lithium mercury iodide (Li$_{2}$HgI$_{4}$) (#82) by HSE06 hybrid DFT → theoretical minimum vertical gap between the valence and conduction bands 3.14 eV, volumetric mass density 4.55 g/cm3, decomposition energy (negative if stable) 7 meV atom⁻¹
Ca-Pt compound Ca$_{3}$Pt (#63) by r2SCAN meta-GGA → volumetric mass density 4.26 g/cm3, decomposition energy (negative if stable) 11 meV atom⁻¹, cohesive energy E$_{c}$ 3.62 eV/atom, electronic density of states at the Fermi level N(E$_{F}$) 0.46 per eV per atom
Tl$_{2}$AsF$_{5}$ (#42) by HSE06 hybrid DFT → theoretical band gap E$_{g}$ 4.38 eV
scandium oxyiodide (#129) by r²SCAN+rVV10 → ΔH$_{f}$ -2.80 eV/atom
indium(III) arsenate (#82) by HSE06 hybrid DFT → theoretical minimum vertical gap between the valence and conduction bands 4.90 eV
CuAgBaGeSe4 (I-4) by r2SCAN meta-GGA → conduction-band density of states effective mass 0.18 m₀, smallest principal value of the conduction-band effective mass tensor 0.15 m₀, heaviest principal electron mass 0.27 m₀, splitting between the lowest and next conduction bands at the conduction band minimum 2.26 eV, density of states effective mass of holes m$_{dh}$ 1.18 m₀, hole effective mass in the lightest direction 0.96 m₀
lithium magnesium bromide (Li$_{2}$MgBr$_{4}$) (#31) by r2SCAN meta-GGA → static dielectric constant 4.4
LiZn3 (P63/mmc) by PBEsol, fully quasi-harmonic → mean linear thermal expansion coefficient at 300 K (full QHA, PBEsol) 30.4 ppm/K
sodium silver iodide (Na$_{2}$Ag$_{2}$I) (#166) by r²SCAN+rVV10 → width of the transparency window above the lowest plasmon 0.38 eV, width of the hyperbolic energy window 1.49 eV, C* 23, CIELAB lightness 78, a* value -4, b* component in CIE L*a*b* color space 23
LiAl2SbSe2 (I-4m2) by r²SCAN+rVV10 → volumetric mass density 3.79 g/cm3, decomposition energy (negative if stable) 69 meV atom⁻¹, cohesive energy E$_{c}$ 3.73 eV/atom
ordered GeI$_{0.5}$Cl$_{1.5}$ (#8) by r²SCAN+rVV10 with independent particles and HSE06's gap, where absorption reaches 1 per μm → photon energy at α = 1 × 10⁴ cm⁻¹ 1.68 eV
sodium tetratitanate (#12) by r2SCAN meta-GGA → magnetic moment per atom 0.00 μ_B/atom
lead bismuth oxide (Pb$_{4}$Bi$_{2}$O$_{7}$) (#42) by r²SCAN+rVV10 → principal EFG component V$_{zz}$ at Bi -41.90 10²¹ V/m², EFG asymmetry parameter η at Bi 0.68, ²⁰⁹Bi nuclear quadrupole coupling constant (NQCC) 427.52 MHz
InTiO3 (P-31m) by HSE06 hybrid DFT → ΔH$_{f}$ -2.47 eV/atom
lithium manganese fluoride (Li$_{2}$MnF$_{5}$) (#12) by r²SCAN+U → magnetic moment per atom 0.00 μ_B/atom
CsBiTe4 (P4/nbm) by r²SCAN+rVV10 → magnetic moment per atom 0.00 μ_B/atom
YTc2Si2B (P4/mmm) by r2SCAN meta-GGA → magnetic moment per atom 0.00 μ_B/atom
Sn(SO$_{4}$)I$_{2}$ (#129) by r²SCAN+rVV10, calibrated → ¹¹⁹Sn Mössbauer isomer shift 1.05 mm/s
ThIrAl (P-62m) by DFT (PBEsol) → resistivity of a square wire of width 8 nm at 300 K 37.8 uOhm cm
(HF)2(OF2) (Cm) by r²SCAN+rVV10 → volumetric mass density 1.82 g/cm3, decomposition energy (negative if stable) 59 meV atom⁻¹, cohesive energy E$_{c}$ 2.53 eV/atom
silver zinc vanadium oxide (AgZnVO$_{4}$) (#82) by HSE06 hybrid DFT → theoretical minimum vertical gap between the valence and conduction bands 3.86 eV
In2Te3Se2 (Cmc21) by r²SCAN+rVV10 → volume per atom 32.4 Å3/atom
SiP$_{3}$ (#204) by r2SCAN meta-GGA → volume per atom 16.9 Å3/atom
Tl4WO5 (P-1) by HSE06 hybrid DFT → theoretical band gap E$_{g}$ 2.25 eV